Crystal; Symmetry; System; Method; Remark; Result
monoclinic ZrO₂; P2₁/c, monoclinic; nearest-neighbor Ca_Zr–V_O pair, charge -2, on the O site with 3 Zr at 2.05 to 2.16 Å, atom: O with 2 Zr at 1.96 to 2.07 Å and 1 Ca at 2.20 Å, 2.2 Å from the defect; r2SCAN ΔSCF; such values missed their lab check; "O 1s binding energy shift with respect to the corresponding site in the pristine bulk -0.76 eV; O 1s binding energy minus its site-averaged value in the defect-free lattice -0.99 eV; initial-state O 1s binding-energy shift with respect to the corresponding site in the pristine crystal -0.79 eV; screening contribution to the O 1s binding-energy shift with respect to the corresponding site in the pristine crystal 0.03 eV"
amorphous In-Ga-Zn oxide (In:Ga:Zn = 1:3:6); -; random atom, defect-free; HSE06 ΔSCF on r2SCAN geometries; "not checked against measurements; a learned potential made the glass"; "mean O 1s binding-energy shift of the 9 sites coordinated by 1 Ga and 2 Zn, referenced to the mean for O in the defect-free film -0.18 eV; mean O 1s binding-energy shift of the 9 sites coordinated by 1 Ga and 3 Zn, referenced to the mean for O in the defect-free film 0.01 eV; mean O 1s binding-energy shift of the 3 sites coordinated by 1 In and 2 Ga, referenced to the mean for O in the defect-free film 0.29 eV; average O 1s chemical shift for oxygen bonded to 1 In, 1 Ga and 1 Zn (6 sites, relative to the mean oxygen binding energy in the defect-free film) -0.12 eV; average O 1s chemical shift for oxygen bonded to 1 In, 1 Ga and 2 Zn (7 sites, relative to the mean oxygen binding energy in the defect-free film) -0.03 eV; mean O 1s binding-energy shift of the 3 sites coordinated by 1 In and 2 Zn, referenced to the mean for O in the defect-free film -0.77 eV"
SiO₂/Si₀.₂₅Ge₀.₇₅(001) with the substrate at its relaxed lattice constant; -; "O atom (bonded to 2 Si at 1.62 to 1.68 Å with an angle of 161°; 3.4 Å from the defect's centre; 1.8 Å into the amorphous SiO2 from the interface) at a Ge dangling bond (backed by two Ge and one Si) (charge -1; 0.1 Å into the Si0.25Ge0.75 from the interface) in a stack"; HSE06 ΔSCF; "atoms' shifts narrowly missed their lab check; one small model of the interface; the alloy is an ordered stand-in"; O 1s chemical shift from the average binding energy in the bulk-like region of the amorphous SiO₂ in the absence of the defect -1.22 eV
amorphous In-Ga-O with In:Ga = 1:1; -; O atom (of those within 4 Å) whose 1s level changes most at interstitial H (charge -1); LAK ΔSCF on r2SCAN geometries; "not checked against measurements; a learned potential made the glass; without the cell's charged background, about 0.2 eV higher per unit of positive charge; some sites include a lasting rearrangement of the glass; most sites probably have a lower form"; "O 1s BE shift vs. the defect-free film's O mean (average of 32 sites) -0.19 eV; lowest of 32 site-resolved oxygen 1s binding-energy shifts, with the oxygen mean in the defect-free film taken as zero -0.81 eV; O 1s core-level shift (CLS) from the mean O 1s BE of the defect-free film, maximum across 32 sites 0.59 eV; average O 1s binding energy shift of the 3 O atoms coordinated by 3 Ga, with respect to the O average in the defect-free film 0.23 eV; mean O 1s binding-energy shift of the 7 sites coordinated by 2 In and 1 Ga, referenced to the mean for O in the defect-free film -0.39 eV; mean O 1s binding-energy shift of the 4 sites coordinated by 2 In and 2 Ga, referenced to the mean for O in the defect-free film 0.09 eV"
amorphous In-Ga-Zn-O (In:Ga:Zn = 4:1:1); -; O atom (neighbours In at 2.04 Å (which has 6 O), In at 2.07 Å (5 O), In at 2.18 Å (6 O)), defect-free, quenched sample 6; r2SCAN ΔSCF; "not checked against measurements; a learned potential made the glass"; O 1s core-level binding energy shift relative to the O average in the defect-free film -0.32 eV
sandwich of non-crystalline Al₂O₃ between tungsten (110) slabs enriched in oxygen by 6.2 atoms per nm²; -; "added O atom (bonded to 3 W at 2.06 to 2.17 Å and 1 Al at 2.17 Å; 1.4 Å outside the electrode's outer plane) at interstitial O (1.4 Å outside the electrode's outer plane) in a stack"; r2SCAN ΔSCF; "atoms' shifts narrowly missed their lab check; one small model of the interface; the stack has a lower, rebuilt form; the shift's zero is unsure by a few tenths of an eV"; ΔBE(O 1s) vs. the defect-free a-Al₂O₃ average at 3–5.5 Å from the metal -1.36 eV
amorphous Al2O3 on amorphous In3GaZn2O8; -; "O atom (bonded to 1 H at 0.99 Å, 1 Al at 1.94 Å and 1 In at 2.27 Å; bonded to the added H; 0.6 Å into the amorphous In3GaZn2O8 from the interface) at an In vacancy with added H (charge 0; 1.7 Å into the amorphous In3GaZn2O8 from the interface) in a stack"; r2SCAN ΔSCF on HSE06 geometries; "atoms' shifts narrowly missed their lab check; one small model of the interface"; O 1s binding energy shift with respect to the same atom without the defect 1.35 eV
amorphous In-Zn-O with In:Zn = 5:1; -; "O atom (neighbours In at 2.10 Å (which has 5 O), In at 2.11 Å (6 O), In at 2.19 Å (6 O); 2.38 Å from the defect) at interstitial H (charge -1; as H on metal; nearest metals In at 1.8 Å, In at 2.1 Å, In at 2.8 Å, In at 3.1 Å and In at 3.2 Å)"; LAK ΔSCF on r2SCAN geometries; "not checked against measurements; a learned potential made the glass; usually not the lowest form at this charge; without the cell's charged background, about 0.2 eV higher per unit of positive charge"; O 1s core-level binding energy shift relative to the O average in the defect-free film -1.03 eV
amorphous Ga-Zn-O with Ga:Zn = 1:5; -; "O atom (neighbours Ga at 1.90 Å (which has 4 O), Ga at 2.02 Å (5 O), Zn at 2.06 Å (4 O), Zn at 2.12 Å (4 O); 3.36 Å from the defect) at an O vacancy (charge +2; the missing O was bonded to 1 Ga and 2 Zn; nearest metals Zn at 1.8 Å, Zn at 1.8 Å, Ga at 2.9 Å, Zn at 3.1 Å and Zn at 3.5 Å)"; LAK ΔSCF on r2SCAN geometries; "not checked against measurements; a learned potential made the glass; without the cell's charged background, about 0.2 eV higher per unit of positive charge"; O 1s core-level binding energy shift relative to the O average in the defect-free film 0.55 eV
amorphous Ga-Zn-O with Ga:Zn = 5:1; -; "O atom (neighbours Ga at 1.84 Å (which has 4 O), Ga at 1.87 Å (4 O), Ga at 1.88 Å (5 O); 1.93 Å from the defect) at an O vacancy (charge +2; the missing O was bonded to 3 Ga; nearest metals Ga at 2.0 Å, Ga at 2.1 Å, Ga at 2.7 Å, Ga at 2.9 Å and Ga at 3.3 Å)"; LAK ΔSCF on r2SCAN geometries; "not checked against measurements; a learned potential made the glass; includes a lasting rearrangement of the glass; without the cell's charged background, about 0.2 eV higher per unit of positive charge"; O 1s core-level binding energy shift relative to the O average in the defect-free film 0.63 eV
amorphous Ga-Zn oxide (Ga:Zn = 1:1); -; "O atom (neighbours Zn at 1.93 Å (which has 4 O), Ga at 1.94 Å (4 O), Ga at 1.96 Å (5 O); 3.5 Å from the defect) at interstitial H (charge -1; as H on metal; nearest metals Ga at 1.5 Å, Zn at 2.1 Å, Ga at 2.7 Å, Zn at 2.9 Å and Ga at 3.1 Å)"; r2SCAN ΔSCF; "not checked against measurements; a learned potential made the glass; usually not the lowest form at this charge; without the cell's charged background, about 0.2 eV higher per unit of positive charge"; O 1s core-level binding energy shift relative to the O average in the defect-free film -0.68 eV
Ge(001)–HfO₂ interface; -; "O atom (bonded to 1 P at 1.69 Å, 1 Ge at 1.93 Å and 1 Hf at 2.30 Å; bonded to the added P; 0.1 Å into the amorphous HfO2 from the interface) at a Ge dangling bond (backed by two Ge and one O) with P in place of the Ge (charge 0; 0.3 Å into the Ge from the interface) in a stack"; PBEsol ΔSCF on HSE06 geometries; "atoms' shifts narrowly missed their lab check; one small model of the interface; includes a wider rearrangement of the stack"; "O 1s binding energy shift with respect to the same atom without the defect 0.57 eV; O 1s chemical shift due to initial-state effects, relative to the same atom in the defect-free system 0.60 eV; final-state contribution to the O 1s core-level shift relative to the same atom without the defect -0.03 eV"
SiO₂/4H-SiC(112̄0) interface; -; "O atom (bonded to 3 Si at 1.73 to 1.96 Å; 0.4 Å from the defect's centre; 1.1 Å into the 4H-SiC from the interface) at a C vacancy (charge 0; 0.8 Å into the 4H-SiC from the interface) in a stack"; r2SCAN ΔSCF on HSE06 geometries; "atoms' shifts narrowly missed their lab check; one small model of the interface; atoms move off their sites"; O 1s binding energy shift with respect to the same atom without the defect 1.05 eV
amorphous In-Ga oxide (In:Ga = 2:1); -; O atom (of those within 4 Å) whose 1s level changes most at an O vacancy (charge 0); r2SCAN ΔSCF; "not checked against measurements; a learned potential made the glass; some sites may ionize in a larger cell; some sites aren't minima in HSE06; some sites include a lasting rearrangement of the glass"; "mean O 1s binding-energy shift of the 8 sites coordinated by 3 In and 1 Ga, referenced to the mean for O in the defect-free film 0.19 eV; average O 1s binding energy shift of the 3 O atoms coordinated by 4 In, with respect to the O average in the defect-free film 0.01 eV; mean O 1s binding-energy shift of the 5 sites coordinated by 1 In and 2 Ga, referenced to the mean for O in the defect-free film 0.31 eV"
Si(110)–SiO₂ interface; -; "O atom (bonded to 2 Si at 1.61 to 1.64 Å with an angle of 149°; 2.4 Å from the defect's centre; 0.4 Å into the amorphous SiO2 from the interface) at interstitial H (charge +1; 0.6 Å into the Si from the interface) in a stack"; HSE06 ΔSCF; "atoms' shifts narrowly missed their lab check; one small model of the interface"; O 1s chemical shift from the average binding energy in the bulk-like region of the amorphous SiO₂ in the absence of the defect -0.13 eV
SiO₂ on strained Si₀.₇₅Ge₀.₂₅(001) lattice-matched in plane to Si; -; "O atom (bonded to 2 Si at 1.61 to 1.68 Å with an angle of 134°; 3.3 Å from the defect's centre; 0.8 Å into the amorphous SiO2 from the interface) at a Si dangling bond (backed by three Si) (charge -1; 0.5 Å into the Si0.75Ge0.25 from the interface) in a stack"; HSE06 ΔSCF; "atoms' shifts narrowly missed their lab check; one small model of the interface; the alloy is an ordered stand-in"; O 1s chemical shift from the average binding energy in the bulk-like region of the amorphous SiO₂ in the absence of the defect -1.70 eV
monoclinic HfO2; P21/c; La on Hf's site next to Nb on Hf's site, charge 0, atom: O with 1 Nb at 1.95 Å and 2 Hf at 2.13 to 2.18 Å, 1.9 Å from the defect; PBEsol ΔSCF on r2SCAN geometries; such values missed their lab check; "O 1s binding energy shift with respect to the corresponding site in the pristine bulk 0.37 eV; O 1s binding energy minus its site-averaged value in the defect-free lattice 0.13 eV"
amorphous In-Ga-Zn oxide (In:Ga:Zn = 2:1:2); -; "O atom (neighbours Zn at 2.05 Å (which has 4 O), In at 2.08 Å (4 O), In at 2.10 Å (6 O), In at 2.17 Å (5 O); 2.25 Å from the defect) at an O vacancy (charge +2; the missing O was bonded to 1 In and 3 Zn; nearest metals Zn at 1.9 Å, Zn at 2.4 Å, Zn at 2.4 Å, In at 2.6 Å and Zn at 3.1 Å)"; r2SCAN ΔSCF; "not checked against measurements; a learned potential made the glass; without the cell's charged background, about 0.2 eV higher per unit of positive charge"; O 1s core-level binding energy shift relative to the O average in the defect-free film 0.56 eV
dehydrated amorphous SiO₂ surface exposing strained silicon atoms and bearing 1.4 free OH groups per square nanometer; -; O atom (bonded to C and Si, and to Si of the surface) of intact adsorbed Si(OEt)4, coverage 0.69 per nm²; PBEsol ΔSCF on r2SCAN+rVV10 geometries; "not checked against measurements; one small patch, and a learned potential made the glass; the surface is metastable, as it has a lower form; at best metastable, as a reacted form is lower"; O 1s BE shift from O bonded to C and Si in TEOS vapor 2.20 eV
amorphous form of In₂O₃; -; "O atom (neighbours In at 2.10 Å (which has 5 O), In at 2.18 Å (5 O), In at 2.19 Å (3 O), In at 2.29 Å (5 O); 2.51 Å from the defect) at an O vacancy holding two H (charge 0; as two H on metals; the missing O was bonded to 4 In; nearest metals In at 2.1 Å, In at 2.2 Å, In at 2.4 Å, In at 2.9 Å and In at 3.9 Å)"; r2SCAN ΔSCF; "not checked against measurements; a learned potential made the glass"; O 1s core-level binding energy shift relative to the O average in the defect-free film 0.22 eV
amorphous In-Ga-Zn oxide (In:Ga:Zn = 3:2:1); -; "O atom (neighbours Zn at 1.98 Å (which has 4 O), In at 2.09 Å (5 O), In at 2.15 Å (5 O), In at 2.43 Å (5 O); 2.58 Å from the defect) at interstitial H (charge -1; as H on metal; nearest metals Zn at 1.8 Å, In at 1.8 Å, In at 2.7 Å, Zn at 3.3 Å and Zn at 3.3 Å)"; LAK ΔSCF on r2SCAN geometries; "not checked against measurements; a learned potential made the glass; usually not the lowest form at this charge; without the cell's charged background, about 0.2 eV higher per unit of positive charge"; O 1s core-level binding energy shift relative to the O average in the defect-free film -0.20 eV
amorphous ZrO2 on amorphous Al2O3; -; "O atom (bonded to 3 Al at 1.72 to 1.88 Å; 1.8 Å from the defect's centre; 3.2 Å into the amorphous Al2O3 from the interface) at an O vacancy (charge +2; 2.0 Å into the amorphous Al2O3 from the interface) in a stack"; PBEsol ΔSCF on HSE06 geometries; "atoms' shifts narrowly missed their lab check; one small model of the interface; includes a wider rearrangement of the stack"; "O 1s binding energy shift with respect to the same atom without the defect 0.87 eV; O 1s chemical shift due to initial-state effects, relative to the same atom in the defect-free system 1.09 eV; final-state contribution to the O 1s core-level shift relative to the same atom without the defect -0.22 eV"
amorphous In-Ga-O with In:Ga = 1:5; -; "O atom (neighbours Ga at 1.85 Å (which has 4 O), Ga at 1.89 Å (4 O), In at 2.13 Å (5 O); 2.38 Å from the defect) at an O vacancy (charge +2; the missing O was bonded to 1 In and 2 Ga; nearest metals Ga at 1.9 Å, In at 2.2 Å, Ga at 2.3 Å, Ga at 3.2 Å and Ga at 3.3 Å)"; HSE06 ΔSCF on r2SCAN geometries; "not checked against measurements; a learned potential made the glass; without the cell's charged background, about 0.2 eV higher per unit of positive charge"; O 1s core-level binding energy shift relative to the O average in the defect-free film 0.54 eV
amorphous In-Zn oxide (In:Zn = 2:1); -; O atom (neighbours Zn at 1.96 Å (which has 5 O), In at 2.12 Å (6 O), In at 2.17 Å (6 O), In at 2.42 Å (6 O)), defect-free, quenched sample 8; LAK ΔSCF on r2SCAN geometries; "not checked against measurements; a learned potential made the glass"; O 1s core-level binding energy shift relative to the O average in the defect-free film -0.49 eV